{"compound": "clean TiN(100)", "system": "Ti atom (in C9H21O3Ti; bonded to 3 O, and to N of the surface) of the adsorbed product of the step Ti(OiPr)4 → Ti(OiPr)3* + OiPr*, areal coverage of 0.86 per square nanometer", "method": "r2SCAN+rVV10", "remark": "not fully relaxed in its magnetic state; the product may have lower forms", "length of the shortest titanium–oxygen bond [angstrom]": 1.90, "distance from Ti to its farthest bonded O neighbor [angstrom]": 1.96, "d(Ti–N_surf) [angstrom]": 1.95, "vertical distance above the highest heavy atom of the adsorbate-free surface [angstrom]": 1.9}